DFT results

compound	space group	case	method	remark	surface energy [J/m2]
IrBiP	P2₁/c, #14	(110) face, 8.6-Å-thick slab	vdW-DF3-opt1	doubtful: it includes the strain energy of another functional's geometry	1.4
Zr₂MnRh	P4/mmm, #123	(110) face, 9.0-Å-thick slab	DFT (r2SCAN)	doubtful	1.5